Computed values

Within DFT-PBEsol, Sc6Co3InGa2 in Cmmm is found to have a mean distance from Ga to its 12 nearest neighbours of 3.012 Å.

Within DFT-r2SCAN, tetragonal MnCo2Pd in P4mm, #99 (remark: doubtful: it relaxed to a cell whose proportions differ from the given one's by over 8%) is found to have a volume of 13.0 Å³/atom.

hexagonal BaAg2Sn3 in P6/mmm, #191 was studied in PET-OMat-S (machine-learned potential), where its bulk modulus equals 46 GPa.

Within DD-r²SCANH, thortveitite (Sc2Si2O7) in C2/m, #12 is found to have a calculated band gap of 8.09 eV.

tetragonal V8Pd in I4/mmm, #139 was studied in DFT (LDA), where its volume equals 12.7 Å³/atom.

trigonal ordered ZnSe0.5Te0.5 in P3m1, #156 was studied in RS-DDH, where its calculated band gap equals 1.46 eV. Measurements on ZnSe0.5Te0.5 (alloy, F-43m) find a band gap of 2.3 eV.

Within DFT (LDA), rhombohedral ordered Ga0.4Al0.6P0.6Sb0.4 in R3m, #160 (at the lattice parameters of Ga2Al3P3As2) is found to have a density of states within about 0.2 eV of the Fermi level of 0.061 states/eV per atom.

hexagonal La2PdCuGe2 in P-6m2, #187 (uniaxially strained by +2.4% along [1-100]) was studied in r²SCAN+SOC, where its volume equals 22.9 Å³/atom.